Simulation summary

r²SCAN gives bcc Mo(100) under a thin melt-quenched TiN layer (layer of 44 atoms per nm², mean of 2 samples, 159 Å² surface cell) (remark: not checked against measurements; a learned potential made the layer; the bare face reconstructs in this cell; so thin a layer can crystallize, which makes the result depend on the cell; a lower electronic state was found but not used) a fraction of reflected electrons that keep their in-plane wavevector of 0.46 and a fraction of electrons reflected into another band of 0.38.
r²SCAN gives TiN-capped fcc Al(100) with a thin, melt-quenched cap (layer atom density 44 per nm², sample mean (N = 2), simulation cell area 128 Å²) (remark: not checked against measurements; a learned potential made the layer; so thin a layer can crystallize, which makes the result depend on the cell) a fraction of reflected electrons that keep their in-plane wavevector of 0.21 and a fraction of electrons reflected into another band of 0.11.
r²SCAN predicts that Ta/θ-CuAl2(110) (Al termination, 1 adatom/cell) (cut with its top layer 1.35 Å above the next (Al) layer, termination variant 1, 163 Å² surface cell) (remark: not checked against measurements) has a fraction of reflected electrons that keep their in-plane wavevector of 0.62 and a fraction of electrons reflected into another band of 0.32.
r²SCAN predicts that fcc Rh(100) with one adsorbed Ti atom per cell (116 Å² surface cell) (remark: not checked against measurements) has a fraction of reflected electrons that keep their in-plane wavevector of 0.75 and a fraction of electrons reflected into another band of 0.30.
r²SCAN gives hcp Ru(10-10) with one adsorbed Ti atom per cell (cut with its top layer 0.78 Å above the next, 92 Å² surface cell) (remark: not checked against measurements) a fraction of reflected electrons that keep their in-plane wavevector of 0.65 and a fraction of electrons reflected into another band of 0.53.
r²SCAN predicts that fcc Al(100) roughened by a half-monolayer strip of its own atoms between two straight steps (steps about 14.1 Å apart, 80 Å² surface cell) (remark: not checked against measurements) has a fraction of reflected electrons that keep their in-plane wavevector of 0.44 and a fraction of electrons reflected into another band of 0.06.
r²SCAN gives Pd/Si-terminated Fe2P-type Pd2Si(0001) with 12.4 O atoms per nm², deposited at random and annealed (mean of 2 samples, cut with its top layer 1.75 Å above the next (Pd/Si) layer, termination variant 1, 145 Å² surface cell) (remark: not checked against measurements; some of the deposited atoms didn't stay) a fraction of reflected electrons that keep their in-plane wavevector of 0.59 and a fraction of electrons reflected into another band of 0.36.
r²SCAN predicts that bcc Mo(110) with one adsorbed Al atom per cell (112 Å² surface cell) (remark: not checked against measurements) has a fraction of reflected electrons that keep their in-plane wavevector of 0.72 and a fraction of electrons reflected into another band of 0.23.
r²SCAN gives CsCl-type ScAl(110) with one adsorbed N atom per cell (128 Å² surface cell) (remark: not checked against measurements; the bare face reconstructs in this cell) a fraction of reflected electrons that keep their in-plane wavevector of 0.80 and a fraction of electrons reflected into another band of 0.08.
r²SCAN predicts that fcc Ir(111) roughened by a compact island of about half a monolayer of its own atoms (slab supercell with a 102 Å² surface area per side) (remark: not checked against measurements) has a fraction of reflected electrons that keep their in-plane wavevector of 0.29 and a fraction of electrons reflected into another band of 0.48.
r²SCAN gives P-3m1 Pt2Al3(01-12) roughened by 0.5 monolayer of its own atoms on random lattice sites (averaged over 2 independent structures, in-plane cell area 151 Å²) (remark: not checked against measurements) a fraction of reflected electrons that keep their in-plane wavevector of 0.49 and a fraction of electrons reflected into another band of 0.57.
r²SCAN gives bcc Mo(211) under a thin melt-quenched TaN layer (layer of 44 atoms per nm², mean of 2 samples, 146 Å² surface cell) (remark: not checked against measurements; a learned potential made the layer) a fraction of reflected electrons that keep their in-plane wavevector of 0.26 and a fraction of electrons reflected into another band of 0.45.
r²SCAN gives Mo/Si-terminated A15 Mo3Si(100) with 8.4 O atoms per nm², deposited at random and annealed (averaged over 2 independent structures, in-plane cell area 95 Å²) (remark: not checked against measurements) a fraction of reflected electrons that keep their in-plane wavevector of 0.48 and a fraction of electrons reflected into another band of 0.58.
r²SCAN gives D513 Ni2Al3(11-20) under a thin melt-quenched TiN layer (layer atom density 44 per nm², sample mean (N = 2), simulation cell area 135 Å²) (remark: not checked against measurements; a learned potential made the layer; so thin a layer can crystallize, which makes the result depend on the cell) a fraction of reflected electrons that keep their in-plane wavevector of 0.39 and a fraction of electrons reflected into another band of 0.60.
r²SCAN predicts that D019 Al3Y(0001) roughened by a half-monolayer strip of its own atoms between two straight steps (steps about 10.9 Å apart, 137 Å² surface cell) (remark: not checked against measurements) has a fraction of reflected electrons that keep their in-plane wavevector of 0.50 and a fraction of electrons reflected into another band of 0.31.
r²SCAN predicts that Al-terminated CsCl-type NiAl(111) with one adsorbed N atom per cell (128 Å² surface cell) (remark: not checked against measurements) has a fraction of reflected electrons that keep their in-plane wavevector of 0.60 and a fraction of electrons reflected into another band of 0.11.
r²SCAN gives single H adsorbate per surface cell on the (110) surface of CsCl-type RhAl (slab supercell with a 100 Å² surface area per side) (remark: not checked against measurements; a wider cell would probably scatter more) a fraction of reflected electrons that keep their in-plane wavevector of 0.99 and a fraction of electrons reflected into another band of 0.03.
r²SCAN predicts that Cl-covered fluorite NiSi2(111) (Si-terminated substrate, 4.0 adatoms per nm², randomly placed and annealed) (averaged over 2 configurations, as-cleaved spacing of 0.78 Å between the top layer and the next (Ni) layer, 151 Å² surface cell) (remark: not checked against measurements; the samples are probably one ordered structure) has a fraction of reflected electrons that keep their in-plane wavevector of 0.85 and a fraction of electrons reflected into another band of 0.28.
r²SCAN gives fcc Cu(100) roughened by a two-layer-high mound of about one monolayer of its own atoms (slab supercell with a 102 Å² surface area per side) (remark: not checked against measurements) a fraction of reflected electrons that keep their in-plane wavevector of 0.26 and a fraction of electrons reflected into another band of 0.00.
r²SCAN predicts that Si-terminated fluorite CoSi2(111) roughened by a half-monolayer strip of its own atoms between two straight steps (cut with its top layer 0.77 Å above the next (Co) layer, steps about 13.0 Å apart, 98 Å² surface cell) (remark: not checked against measurements) has a fraction of reflected electrons that keep their in-plane wavevector of 0.23 and a fraction of electrons reflected into another band of 0.49.
r²SCAN gives the silicon-terminated MnP-type NiSi(001) surface after adsorption of one hydrogen atom per cell (cut leaving the top layer 0.59 Å over a (Ni) layer, lateral cell area 103 Å²) (remark: not checked against measurements; the bare face reconstructs in this cell) a fraction of reflected electrons that keep their in-plane wavevector of 0.66 and a fraction of electrons reflected into another band of 0.34.
r²SCAN gives hcp Ru(10-11) under a thin melt-quenched SiO2 layer (layer of 40 atoms per nm², mean of 2 samples, cut with its top layer 0.34 Å above the next, 105 Å² surface cell) (remark: not checked against measurements; a learned potential made the layer) a fraction of reflected electrons that keep their in-plane wavevector of 0.40 and a fraction of electrons reflected into another band of 0.63.
r²SCAN gives CsCl-type RhAl(110) under a thin melt-quenched Ru layer (layer of 32 atoms per nm², mean of 2 samples, 100 Å² surface cell) (remark: not checked against measurements; a learned potential made the layer; so thin a layer can crystallize, which makes the result depend on the cell; a wider cell would probably scatter more) a fraction of reflected electrons that keep their in-plane wavevector of 0.69 and a fraction of electrons reflected into another band of 0.14.
r²SCAN predicts that Al2O3-capped fcc Ir(100) with a thin, melt-quenched cap (layer atom density 51 per nm², sample mean (N = 2), simulation cell area 118 Å²) (remark: not checked against measurements; a learned potential made the layer) has a fraction of reflected electrons that keep their in-plane wavevector of 0.49 and a fraction of electrons reflected into another band of 0.38.